First-principles data

TaZrN$_2$ in P$\bar{6}$2m (in the TaNbN$_2$ lattice) was studied in MS2, where its density of states within about 0.4 eV of the Fermi level equals 0.465 states/eV per atom.
Within PBEsol, Zr8LiPdAg2 in I4/mmm (+4.5% shear strain between [100] and [001]) is found to have a density of states within about 0.4 eV of the Fermi level of 0.755 states/eV per atom, an energy relative to the unstrained cell of 8.125 meV/atom and a shear stress of 2.888 GPa.